DFT results

Pb3GeS2Se2 [Cmmm]
functional: HSE06
calculated smallest direct gap: 0.496 eV
median optical excitation energy: 2.955 eV

CoNi4Al5 [P3m1], (0001) in-plane biaxial strain of -2.4%
functional: MACE-MPA-0 (machine-learned potential)
average volume per atom: 12.4 A^3/atom

Zr4HfCrN6 [C2/m]
functional: HSE06
average volume per atom: 12.8 A^3/atom

C34H24S2 [C2/c]
functional: r2SCAN+D3(BJ)
bulk modulus K: 13 GPa

La2CdPtO6 [R-3], -1.2% uniaxial strain along [1-100]
functional: TM
calculated E_gap: 2.00 eV

L10 VRh
functional: HSE06
bulk modulus K: 267 GPa

Ti3NbMn4 [Pmmm], shear strain of +2.25% between the [010] and [100] directions
functional: r2SCAN
density of states N(E) averaged over approximately EF ± 0.2 eV: 0.954 states/eV per atom
ΔE vs. the undeformed cell: 1.124 meV per atom
shear stress: 1.244 GPa

CrPt6Bi [P4/mmm]
functional: PBEsol
magnetization M: 0.43 μ_B/atom

MnS6F2 [C2/m], ferromagnetic
functional: HSE06
calculated E_gap: 2.43 eV

C2Cl4N3As [Cmcm]
functional: rVV10
remark: doubtful
reciprocal of the direction-averaged inverse hole effective mass: 1.733 m₀

RbAuSe [Cmcm], (001) in-plane biaxial strain of +1%
functional: HSE06
calculated E_gap: 2.68 eV

MgZn6Se5Te2 [R3m]
functional: BEEF-vdW
remark: doubtful: it includes the strain energy of another functional's geometry
formation energy from the elements: -0.67 eV per atom